## a-SiO2 with 4.1 F/nm², etch step (*O)2SiF2 + F(g) → (*O)SiF3 + *O• (F• breaking the Si-O back bond, from the Si side; once the site has reacted with 1 HF), four-coordinate silicon site, initial bond distances 1.56 and 1.57 Å to fluorine, 1.60 and 1.60 Å to oxygen, 1.45 nm² cell
r²SCAN+rVV10 results
remark: one patch of a glass that a learned potential made; one site of one small amorphous model; the surface is metastable, as it has a lower form
d_Si-F (new bond, product): 1.56 Å

## (0001)-oriented β-Si3N4 capped with F and NH at respective areal densities of 6.0 and 6.0 per nm², etch step (*N)2SiF2 + FNO(g) → (*N)SiF3 + *N(NO) (FNO breaking the Si-N back bond; once the site has reacted with 1 HF; the site also has a dative bond to *NH2), cell area 1.50 nm²
r²SCAN+rVV10 results
equilibrium length of the product's new Si-F bond: 1.65 Å
length of the new N-N bond in the product: 1.49 Å

## (2×1) Si(100) with F on every dimer atom, one each, etch step F(g) → F (on its neighbour Si), with the surface's Si-Si parted (the first reaction of F• near the Si-Si dimer bond of (*O)(*Si)(*SiF)SiF; O inserted in one of its back bonds), 1.18 nm² supercell
r²SCAN+rVV10 results
remark: its electronic state is in doubt
d_Si-F (new bond, product): 1.62 Å